Computed values

DFT (r2SCAN) predicts that an H atom (neighbours Zn at 1.65 Å (which has 3 O), Zn at 1.95 Å (5 O); nearest O at 2.69 and 2.78 Å) at an O vacancy holding one H (charge 0; as H on metal; the missing O was bonded to 1 In, 1 Ga and 1 Zn; nearest metals Ga at 2.0 Å, In at 2.0 Å, Zn at 2.1 Å, Zn at 2.8 Å and Ga at 3.0 Å) in a-InGaZnO<sub>4</sub> model prepared by cooling at 3 K/ps (remark: a learned potential made the glass; it may ionize in a larger cell; this form is never the stable one in HSE06) has a net s spin on the atom (in its PAW sphere) of 0.038 electrons.